Simulation summary

- Al4CO4 (space group Cmc21): r2SCAN refractive indices for light polarised (along a) 1.779, refractive indices for light polarised (along b) 1.755, refractive indices for light polarised (along c) 1.785; vs experiment: Al4CO4 (orthorhombic): refractive index 2.01 (at 589 nm, greatest principal value), refractive index 1.985 (at 589 nm, least principal value)
- scandium tellurate (Sc2TeO6) (space group P321): r2SCAN refractive indices for light polarised (across c) 2.034, refractive indices for light polarised (along c) 1.977
- Al2BiAs (aluminum bismuth arsenide) (space group I-42d): r²SCAN and r²SCAN+rVV10 refractive indices for light polarised (across c) 3.320, refractive indices for light polarised (along c) 3.335
- ordered Hf0.5Zr0.5S3 (space group Pm): r²SCAN and r²SCAN+rVV10 refractive indices for light polarised (along z) 2.304, refractive indices for light polarised (along a) 2.699, refractive indices for light polarised (along b) 2.841
- LiSrB3S6 (space group Cc): r2SCAN refractive indices for light polarised (at θ = 14° from z and φ = 180° from x) 1.765, refractive indices for light polarised (along b) 2.128, refractive indices for light polarised (at θ = 76° from z and φ = 0° from x) 2.136
- LiReO2F4 (space group P-421m): r²SCAN and r²SCAN+rVV10 refractive indices for light polarised (across c) 1.621, refractive indices for light polarised (along c) 1.622
- SrLa2Se4 (strontium lanthanum selenide) (space group I-42d): r2SCAN refractive indices for light polarised (across c) 2.730, refractive indices for light polarised (along c) 2.717
- CaHPO4·2H2O (space group Cc): r2SCAN refractive indices for light polarised (at θ = 27° from z and φ = 180° from x) 1.568, refractive indices for light polarised (at θ = 63° from z and φ = 0° from x) 1.572, refractive indices for light polarised (along b) 1.579; vs experiment: refractive index 1.546 (brushite, at 589 nm, single listed index)
- cristobalite-type boron arsenate: r2SCAN refractive indices for light polarised (across c) 1.684, refractive indices for light polarised (along c) 1.700; vs experiment: refractive index 1.681 (at 589 nm, in the basal plane), refractive index 1.69 (at 589 nm, along c)
- MgCdZn2S4 (magnesium cadmium zinc sulfide) (space group I-42m): r2SCAN refractive indices for light polarised (across c) 2.231, refractive indices for light polarised (along c) 2.227
- tetragonal magnesium orthotitanate: r2SCAN refractive indices for light polarised (across c) 1.938, refractive indices for light polarised (along c) 1.965; vs experiment: Mg2TiO4 (cubic, Fd-3m): refractive index 1.959 (at 589 nm)
- Zn2GaPN4 (space group I-4): r2SCAN refractive indices for light polarised (across c) 2.269, refractive indices for light polarised (along c) 2.257
- CsErSiS4 (space group P212121): r²SCAN and r²SCAN+rVV10 refractive indices for light polarised (along a) 2.159, refractive indices for light polarised (along b) 2.119, refractive indices for light polarised (along c) 1.953
- α-LiNH2 (space group I-4): r2SCAN refractive indices for light polarised (across c) 1.608, refractive indices for light polarised (along c) 1.620
- 3R-indium monoselenide: r2SCAN refractive indices for light polarised (across c) 2.710, refractive indices for light polarised (along c) 2.643
- GaGeAsS (space group P3m1): r2SCAN refractive indices for light polarised (across c) 3.041, refractive indices for light polarised (along c) 2.552
- As2SO6 (space group P21212): r²SCAN and r²SCAN+rVV10 refractive indices for light polarised (along a) 1.826, refractive indices for light polarised (along b) 1.893, refractive indices for light polarised (along c) 1.706
- CsNa3P4O12·4H2O (space group Imm2): r2SCAN refractive indices for light polarised (along a) 1.493, refractive indices for light polarised (along b) 1.486, refractive indices for light polarised (along c) 1.476
- ordered Mg0.5Cd0.5Te (space group P3m1): r2SCAN refractive indices for light polarised (across c) 2.454, refractive indices for light polarised (along c) 2.451
- Cu4TiTe4 (copper titanium telluride) (space group I-42m): r2SCAN refractive indices for light polarised (across c) 3.423, refractive indices for light polarised (along c) 3.479
- BaAl2SiS6 (space group P1): r2SCAN refractive indices for light polarised (at θ = 36° from z and φ = −129° from x) 2.130, refractive indices for light polarised (at θ = 89° from z and φ = −38° from x) 2.155, refractive indices for light polarised (at θ = 54° from z and φ = 52° from x) 2.182
- potassium diselenide (K2Se2) (space group P-62m): r2SCAN refractive indices for light polarised (across c) 1.712, refractive indices for light polarised (along c) 2.093
- Ba2InAsS5 (space group Cmc21): r2SCAN refractive indices for light polarised (along a) 2.833, refractive indices for light polarised (along b) 2.402, refractive indices for light polarised (along c) 2.447
- Cu3VSeS3 (space group R3m): r2SCAN refractive indices for light polarised (across c) 2.655, refractive indices for light polarised (along c) 2.670